compound	case	theory	remark	result
reactant complex of the gas-phase ligand exchange SiH3N(CH3)2 + Al(CH3)3 → SiH3CH3 + Al(N(CH3)2)(CH3)2	singlet spin state	ωB97X-D3(BJ)	-	entropy difference ΔS vs. free reactants (298 K, 1 bar) -196.4 J/(mol K); Hirshfeld fragment charge (first reactant) 0.31 e
amorphous Si3N4 with 4.3 NH2 and 4.3 NH per nm²	reaction WF6 → WF5* + F* at a full inhibitor layer of acetylacetone (enol) (bound by Hacac + NH2* → C5H7O2* + NH3; 3.4 per nm²), 1.16 nm² cell	optB88-vdW//r2SCAN+rVV10	not checked against measurements; its edge-sharing tetrahedra may be unusually reactive; one patch of a glass that a learned potential made; the slab has a lower form	ΔE, separated reactants → adsorbed products 0.22 eV